α-cristobalite SiO2(101) with 4.9 Si-CH3 per nm², etch step (*O)3Si(CH3) + HCl(g) → (*O)2SiCl(CH3) + *OH (HCl breaking the Si-O back bond), cell area 1.63 nm² by transition-state theory on r2SCAN+rVV10 (remark: this method missed its lab check on barriers) → log10(r/s⁻¹) for barrier crossing per vacant site from the gas at 1 Torr and 25 °C -21.2, log10(r/s⁻¹) for barrier crossing per vacant site from the gas at 1 Torr and 250 °C -11.1, log10(r/s⁻¹) for barrier crossing per vacant site from the gas at 1 Torr and 600 °C -5.7, base-10 logarithm of the first-order rate constant in s⁻¹ for reaction of the adsorbed reactant at 25 °C -16.6, base-10 logarithm of the first-order rate constant in s⁻¹ for reaction of the adsorbed reactant at 250 °C -4.4, base-10 logarithm of the first-order rate constant in s⁻¹ for reaction of the adsorbed reactant at 600 °C 2.0